Calculated properties

[HSE06@PBE] Pb1 S2 Zn1 in R3m, (11-20) facet, 3.9 Å slab: calculated bandgap energy = 2.88 eV
[HSE06@PBE] InAlGa2S6 in Cm: calculated bandgap energy = 2.44 eV